α-Al$_2$O$_3$ (surface orientation (1-102), no adsorbates), ordered monolayer of the alcohol C8H18O (R-OH → RO* + H*, R = octyl, H* on a surface anion), 2.74 molecules per nm², 2 per cell by r2SCAN+rVV10 on rev-vdW-DF2 geometries (remark: this kind of calculation missed its lab check; such changes were mostly too negative) -> Φ$_{coated}$ − Φ$_{uncoated}$ (step in E$_{vac}$ at zero band bending) -0.49 eV
amorphous In2O3, O atom (bonded to 4 In; 3.06 Å from the defect) at an O vacancy holding two H (charge +2; as one H on metal and a hydroxyl; the missing O was bonded to 3 In; nearest metals In at 2.2 Å, In at 2.3 Å, In at 2.4 Å, In at 3.2 Å and In at 3.2 Å) by LAK on r2SCAN geometries (remark: such values missed their lab check; a learned potential made the glass) -> nuclear quadrupole coupling constant C_Q of ¹⁷O -0.77 MHz
a single Zn adatom on Cu(111), unreacted with the surface by DFT (PBEsol) (remark: the same calculation in r2SCAN+rVV10 missed its lab check) -> E$_{bind}$ vs. free atom (> 0 if bound) 1.41 eV
K atom occupying an Nb site in amorphous NbN, mean over sites by r2SCAN meta-GGA (remark: not checked against measurements; a learned potential made the glass; some hops differ from the host atom's; only 2 sites gave a value; sites were chosen for an easy hop of the host's atom) -> defect-pair binding energy with a neighbouring V_Nb (positive: attractive, negative: repulsive) 0.62 eV
zirconium(IV) oxide (Pca2$_1$), polar orthorhombic structure, axes b < c < a, in shear on (110) along [001], other stresses relaxed by RPBE (remark: the same calculation in r2SCAN missed its lab check; the functionals may not fail in the same way; the crystal gives way abruptly) -> ideal shear strength (first maximum of the true stress) 1.69 GPa
α-quartz SiO2 (P3221), Mg on Si's site next to P on Si's site, net spin 0 μB at charge +1 and 1 μB at charge 0, in a metastable form at charge 0 by DD-r2SCAN (remark: it has rearranged away from the named sites) -> charge-state transition level (+1/0) referenced to the VBM 2.57 eV, charge-state transition level (+1/0) under the CBM 8.02 eV
MgZnO2 (Pmc21), Be on Zn's site, an ordered alloy by DD-RSH-CAM (remark: the host's gap may be too wide) -> charge-state transition level (+2/+1) referenced to the VBM 0.99 eV, charge-state transition level (+2/+1) under the CBM 4.75 eV, charge-state transition level (+1/0) referenced to the VBM 1.82 eV, charge-state transition level (+1/0) under the CBM 3.91 eV
Re_2 on clean rutile TiO$_2$(110), lowest form found, unreacted with the surface by rev-vdW-DF2 (remark: the same calculation in r2SCAN+rVV10 missed its lab check; depends on the slab's thickness) -> formation energy per atom with respect to bulk metal 3.52 eV, binding energy per atom relative to free atoms (positive = bound) 4.56 eV
elementary step CH$_3$C(O)CHCCH$_2$* → CH$_2$CCHC(CH$_2$)O* + H* at the Al/Ru-terminated (110) surface of RuAl by r2SCAN+rVV10//rev-vdW-DF2 (remark: the same calculation in rev-vdW-DF2 missed its lab check; the slab's lower magnetic state isn't used) -> activation energy (E$_a$) relative to the adsorbed reactant state 0.47 eV, transition-state energy referenced to the vapour-phase reactant -3.22 eV
bare Mo(110) surface, ordered monolayer of C6H6O (R-OH → RO* + ½ H2, R = phenyl), 4.77 molecules per nm², 2 per cell by r2SCAN+rVV10 on rev-vdW-DF2 geometries (remark: this kind of calculation missed its lab check; such changes were mostly too negative) -> work-function modification Δϕ due to the coating -1.60 eV
the reaction CH3CH(CH2)NH2* → CH2CH(CH2)NH2* + H* on Al-terminated NiAl(100) by RPBE//rev-vdW-DF2 -> activation energy (E$_a$) relative to the adsorbed reactant state 1.66 eV
clean Rh(111) surface, C atom (bonded to 3 H and Si; one of 3 alike) of intact adsorbed SiMe3(OH), coverage 1.01 per nm² by r2SCAN ΔSCF on r2SCAN+rVV10 geometries (remark: its lab check passed, but had no case like this) -> E$_B$(C 1s) (E$_F$ = 0, calibrated to one experimental line) 283.93 eV
coherent Rh(111)/Ru(0001) interface doped with Al, one solute atom per 0.75 nm², matched at 1:1 surface cells, rotated by 0°, Ru strained by -0.6% and -0.6% by RPBE (remark: not checked against measurements; an idealized interface, with no sites tried inside the Ru) -> solute segregation energy to the lowest-energy site from a substitutional site in bulk Rh (negative if bound) 0.04 eV
fluorosilicate glass (SiOF) with 7% F (modelled as Si36F8O68), reaction Si-O + H2S → Si-SH + H-O of one molecule with one Si-O bond, at one 1.62 Å bond picked for a low transition state, with the attacked Si bonded to 1 F and 3 O, and the leaving O to 2 Si at an angle of 122° to the bond by r2SCAN+rVV10 (remark: this method missed its lab check on reaction energies; the glass is a bond-switching model) -> Δ$_r$E relative to the infinitely separated molecule and glass, negative if exoergic 0.63 eV
Pt(MeCp)Me3 adsorbed on Si(111), with one Cl on each top Si atom, coverage 0.87 per nm², intact by r2SCAN+rVV10 -> shortest nonbonded H···Cl distance between adsorbate H and surface Cl 2.84 angstrom
polar orthorhombic (Pca21) ZrO$_2$ with Ho on 6.25% of the cation sites and compensating vacancies on 1.56% of the O sites, stress-free, one quasi-random Zr30Ho2O63 cell by r2SCAN+rVV10 (remark: not checked against measurements) -> mean high-frequency relative permittivity 4.98